Simulation summary

Calculations on a neutral palladium-site vacancy (site 1 of 5) in Pd12In3Sb in #123 (32-atom simulation cell, with respect to the elemental phases) with r2SCAN yield a formation energy of 1.24 eV.
Calculations on the (100) Zr2WGe2 surface in #127 (6.8 Å thin film) with HSE06 yield a calculated VBM–CBM gap of 0.00 eV.
With r2SCAN, we obtain for the (010) SrCoTeO5 surface in #15 (9.4 Å thin film) an ionization energy of 4.47 eV.
Calculations on Zn substituting for Cu (site 1 of 4) in Mg3ZrCu8 in P3m1 (1 in 24) with r²SCAN+rVV10 yield a density of states within about 0.4 eV of the Fermi energy of 0.401 states/eV per atom.